Computed values

PBEsol ΔSCF on r2SCAN+rVV10 geometries gives a Hf atom (in Cl3Hf; bonded to 3 Cl, and to 2 F of the surface) of reacted HfCl4 (split into Cl3Hf (on F) and Cl (on Al)) on fluorinated α-Al$_2$O$_3$(1$\bar{1}$02), F(terminal) 8.2 nm⁻² and F(bridging) 8.2 nm⁻² (coverage 0.82 × 10¹⁴ cm⁻²) (remark: not checked against measurements; the surface is metastable, as it has a lower form; other products may be lower; less sure for a transition metal in a compound) an E$_B$(Hf 4f7/2) − E$_B$(Hf 4f7/2 of Hf bonded to 4 Cl in gas-phase HfCl$_4$) of 1.87 eV.
B3LYP-D4/C-PCM with no outer waters gives [V(NO$_3$)(H$_2$O)$_5$]²⁺(aq) (capped trigonal prismatic, triplet, ligand bound by 2 O; ligand, in any protonation state: nitrate) a highest vibrational wavenumber in the harmonic approximation of 3803 cm⁻¹.
r2SCAN+rVV10 on rev-vdW-DF2 geometries gives an ordered monolayer of the phosphonic acid C2H7O3P (R-PO(OH)2 → RPO3H* + ½ H2, R = ethyl) on bare Ni(111) substrate (coverage 3.21 molecules nm⁻², 1 per surface cell) (remark: not checked against measurements; uncertain by about 0.2 μB) a ΔM$_{spin}$ of the FM slab upon adsorption of 0.2 μB per molecule.
rev-vdW-DF2 predicts that interstitial H inside the layer in free-standing monolayer 1T-HfSe2 has a lowest-energy charge state for a mid-gap Fermi level of -1 e.
r2SCAN+rVV10 gives Pt/Ir(110) (single adatom) (remark: this method missed its lab check on barriers; the program warned about an electronic state; the slab's magnetism may be an artefact) an adatom migration barrier for hopping in the most favourable direction of 0.892 eV, a ΔE$_{hop}$, second easiest direction of 1.445 eV and a barrier for replacement of a surface-layer atom by the adatom (exchange process) of 1.188 eV.
transition-state theory on r2SCAN+rVV10 gives the reaction Zn-O + CH3OH → Zn-OCH3 + H-O of one molecule with one Zn-O bond in amorphous phase of Zn$_2$SiO$_4$ (single 1.94 Å bond chosen for low E$_{TS}$, 4 O around the attacked Zn, 1 Si and 2 Zn around the leaving O, whose other bonds make 91° and 164° with this one) (remark: not checked against measurements; a learned potential made the glass; other bonds change too; may be several orders of magnitude too high; the search is unsure in glasses with a metal; rough, as the saddle's unstable mode wasn't resolved; the attacked bond doesn't fully break; counted from a lower form of the glass; no tunnelling or back reaction) a log₁₀ of the pseudo-first-order rate constant per bond in s⁻¹, in equilibrium with gas at 1 bar and 25 °C of 5.4.
rev-vdW-DF2 gives the O adatom on Ru(0001) (weakest-bound of 6 O_ads per cell (10.5 nm⁻²), lowest-energy site, the rest coadsorbed) a vibrational wavenumber of O in the frozen host (lowest of its three modes) of 317 cm⁻¹, a vibrational wavenumber of O in the frozen host (intermediate mode of three) of 327 cm⁻¹ and a frozen-host frequency of the hardest of the three vibrational modes of the oxygen atom of 567 cm⁻¹.
r2SCAN+rVV10 gives RuO4 adsorbed on bare wurtzite ZnO(10-10) (coverage 0.75 per nm², intact) (remark: the gap nearly closes, so it's sensitive to the cell and method) a Q$_{Bader}$(adsorbate), net of -0.37 e and an adsorption-induced change in vacuum level, ΔE$_{vac}$ of 0.00 eV.